First-principles data

r²SCAN+D4 run on YbSbSe3(100) slab in P21/c finished: work function = 3.84 eV
DFT-r2SCAN run on Y4ThN5 in I4/m finished: surface energy of the lowest termination of the easiest face = 1.13 J/m², work function of the lowest termination of the easiest face = 1.61 eV
DFT-r2SCAN run on Er4WN4 in P4/nmm finished: highest zone-centre line's slope with pressure = 3.68 cm⁻¹ per GPa, highest zone-centre line's Grüneisen parameter = 1.28, highest Raman-active line's slope with pressure = 3.99 cm⁻¹ per GPa, least Grüneisen parameter of a zone-centre line above 50 cm⁻¹ = 0.51, bulk modulus under hydrostatic pressure = 194 GPa, highest vibration at Γ, without the longitudinal shift = 558 cm⁻¹
DFT-r2SCAN run on La7YO12(111) slab in C2/c finished: surface energy = 0.77 J/m2